1. reaction Rh(CH2CHCH2)(CO)2* → Rh(CH2CHCH2)(CO)* + CO* on Si-terminated MnP-type RhSi(011) (axes b < a < c) precovered with 3.8 CH2CHCH2 per nm², 1.58 nm² cell: optB88-vdW//rev-vdW-DF2 (remark: the same calculation in rev-vdW-DF2 missed its lab check on clean surfaces' barriers; the layer has a lower arrangement that the search missed; the layer rearranges into a higher form than its reference, and a lower one may exist; the clean surface's value is doubtful) transition-state destabilization relative to the clean surface, both energies referenced to the gas (positive = less stable) 1.03 eV
2. α-cristobalite SiO2(101) surface with 4.9 single silanol groups per nm², band of the O-H stretch of OH bonded to Hf and Si (one mode per cell) at the reacting site before the step Hf-O-H* + SiMe3(NMe2) → Hf-O-SiMe3* + HNMe2 (earlier: HfCl4 binds at O-H and loses Cl as HCl, then H2O replaces the grafted group's Cl with OH, releasing HCl (three times)), 1.6 nm² cell: GGA-PBEsol (remark: such values missed their lab check in r2SCAN+rVV10) band position (harmonic approximation) 3540 cm⁻¹
3. Ru(10-10) at a terrace loading of 1.1 Cl/nm², etch step *RuCl + *Cl → RuCl2(g) (the Ru is an adatom, and takes Cl from the terrace), 0.92 nm² cell: r2SCAN+rVV10 (remark: r2SCAN+rVV10's magnetism here may be an artefact; the saddle may be that of another motion) Ru-Cl separation at the saddle point (bond formed in the reaction) 3.36 Å, r(Ru-Cl) at the TS, bond broken 3.45 Å, ν_imag of the transition state (lower bound) 72 cm⁻¹
4. Ru2Al3 (I4/mmm, no. 139), diffusion of interstitial helium, in the fastest direction, within the (001) plane, under 1 bar of He, as if the solution stayed dilute and no compound formed: r2SCAN + harmonic transition-state theory (remark: not checked against measurements; reaching this path from the most stable site may cost more) common logarithm of the permeability coefficient in atoms per metre per second at 100 °C -48.6, common logarithm of the permeability coefficient in atoms per metre per second at 400 °C -19.8, common logarithm of the permeability coefficient in atoms per metre per second at 800 °C -6.4
5. AlH(CH3) adsorbed on Al-terminated RuAl(100) precovered with 2.5 Me-amd per nm², 1.61 nm² cell, Me-amd: N,N'-dimethylacetamidinate: r2SCAN+rVV10//rev-vdW-DF2 (remark: the same calculation in rev-vdW-DF2 missed its lab check on clean surfaces) formation energy from bulk Al and gaseous CH4 -0.01 eV
6. H2O2 on fluorinated anatase-phase TiO2(101) with terminal and bridging F densities of 5.2 and 5.2 nm⁻², coverage 0.86 per nm², intact: r2SCAN+rVV10 net atoms-in-molecules (Bader) charge on the adsorbate 0.09 e, adsorption-induced vacuum level shift -0.37 eV
7. interstitial O in the subsurface region of the Si-terminated C49 TiSi2(021) surface, axes a < c < b, 1.2 O atoms/nm², most stable site up to 2.37 Å deep: rev-vdW-DF2 (remark: the real surface would probably be partly covered by its own adatoms; metastable, as a structure with a displaced host atom lies lower) O local vibrational mode (LVM) frequency, lowest of three, host frozen 315 cm⁻¹, second lowest of the three O normal-mode frequencies in a rigid host 407 cm⁻¹, highest of the three vibrational frequencies of O (host atoms fixed) 532 cm⁻¹
8. RhAl (Pm-3m, no. 221), S trapped at a vacancy of Al, S next to 8 Rh and 5 Al, including the vacancy's formation, S taken from H2S with release of H2, removed Al referred to the pure element: r²SCAN (remark: not checked against measurements) solution energy without ZPE correction 4.53 eV, solution energy E_sol including zero-point energy 4.44 eV
9. beta-Si3N4 (P63/m, no. 176), carbon at the nitrogen position paired with a silicon antisite on the nitrogen site, charge +1, spin 1/2, on the N site with 3 Si at a mean 1.73 Å and the N site with 3 Si at a mean 1.73 Å, about C1 symmetry, nucleus: N with 3 Si at 1.70 to 1.76 Å, 2.81 Å from the atom with the most spin: HSE06 (remark: this charge is never the stable one) local p-channel spin population (PAW-sphere projection) 0.072 electrons
10. reactant complex of the gas-phase ligand exchange MoH2(EtCp)2 + Zn(C2H5)2 → MoH(C2H5)(EtCp)2 + ZnH(C2H5), singlet: ωB97X-D3(BJ) scissile Mo–H bond distance 1.68 Å, Mayer bond index of the Mo-H bond that the reaction cleaves 0.74, scissile Zn–C bond distance 2.01 Å, Mayer bond index of the Zn-C bond that the reaction cleaves 0.92, Mo-C internuclear distance for the bond formed in going from reactants to products 4.19 Å, MBO(Mo–C) for the bond formed during the reaction 0.00
11. HfN (Fm-3m, no. 225), palladium diffusing by the vacancy mechanism, on Hf's site, paired with a vacancy of Hf: RPBE on r2SCAN geometries (remark: the same calculation in r2SCAN missed its lab check) E_a for diffusion at constant c_v 2.76 eV
12. quartz-type GeO2, nitrogen at the oxygen position paired with an interstitial hydrogen atom, in its lowest form at each charge: HSE06 (remark: not checked against measurements) hydrostatic strain-induced shift in formation energy for charge state q = 0 at ΔV/V = -1.5% 16 meV, hydrostatic strain-induced shift in formation energy for charge state q = 0 at ΔV/V = +1.5% -16 meV, ΔE_form (-2% biaxial strain, (001) plane, q = 0) 32 meV, ΔE_form (+2% biaxial strain, (001) plane, q = 0) -36 meV, E_form(ε = -1%) − E_form(ε = 0), uniaxial σ ∥ [100], q = 0, lowest-energy orientation -3 meV, E_form(ε = +1%) − E_form(ε = 0), uniaxial σ ∥ [100], q = 0, lowest-energy orientation -23 meV
13. substitutional Li on the Ti site in amorphous Ti42Si8N50, mean over sites: PBEsol on r2SCAN geometries (remark: not checked against measurements; a learned potential made the glass; sites were chosen for an easy hop of the host's atom) vacancy-mediated migration barrier into an adjacent Ti vacancy 0.21 eV
14. CH on CH3C/Ir(111) at a precoverage of 5.8 CH3C/nm², 1.03 nm² cell: rev-vdW-DF2 net QTAIM charge on the adsorbate -0.34 e, ΔΦ (after minus before adsorption) -0.11 eV, highest harmonic vibrational frequency of the adsorbate 2992 cm⁻¹
15. amorphous InGaO_x (In/Ga = 2/1), O atom (bonded to 3 Ga; 3.73 Å from the defect) at interstitial H (charge +1; as a hydroxyl; nearest metals Ga at 2.4 Å, In at 2.6 Å, Ga at 2.7 Å, In at 2.7 Å and Ga at 2.8 Å): r²SCAN (remark: not checked against measurements; a learned potential made the glass; without the cell's charged background, about 0.2 eV higher per unit of positive charge; with the core hole its sign may differ) initial-state ΔBE(O 1s) vs. the O mean in the defect-free film 0.42 eV, O 1s BE shift (initial state only, same atom, defective minus pristine) 0.29 eV
16. gaseous MoO2Cl2(NHMe2), name: dichloro(dimethylamine)dioxomolybdenum: binary-encounter-Bethe (BEB) theory on G0W0 levels//ωB97X-D3(BJ) (remark: not checked against measurements) total EI cross section (12 eV) 0.380 Å², total EI cross section (15 eV) 2.60 Å², total EI cross section (20 eV) 7.61 Å², total EI cross section (30 eV) 14.8 Å², total EI cross section (50 eV) 21.0 Å², total EI cross section (70 eV) 22.6 Å²